First-principles data

With HSE06-D3(BJ), we obtain for the band of the O-H stretch of weakly hydrogen-bonded OH bonded to Si (the higher in wavenumber of 2 such; 4 modes per cell) on α-cristobalite SiO₂(101) surface with 4.9 single silanol groups per nm² (cell area 1.6 nm²) (remark: not checked against measurements) an infrared intensity (per cell, field normal to the surface) of 22 km/mol.